DFT results

We ran DFT-PBE on a TiMo$_{2}$Si$_{6}$(001) slab in #21 (19.5 Å film) and found that its surface formation energy is 2.1 J/m².
When YSc$_{7}$N$_{8}$ in #10 is calculated with DFT-PBEsol, the unit cell dimension a is 5.543 Å, the b-axis length is 3.199 Å and the lattice constant c is 10.61 Å.
When a 2D sheet of MoSeTe in #31 (3 layers) is calculated with DFT (LDA) (remark: doubtful), the workfunction is 4.6 eV.
We ran DFT-PBEsol on antimony at the germanium position (Sb$_{\mathrm{Ge}}$) in SiGe in #62 (1 in 16) (remark: doubtful: it includes the strain energy of another functional's geometry) and found that its substitution energy E$_{sub}$ is 0.9 eV.